First-principles data

ZrMoN2 (#25) by r2SCAN => average DOS within approximately ±0.2 eV of the Fermi level 0.090 states/eV per atom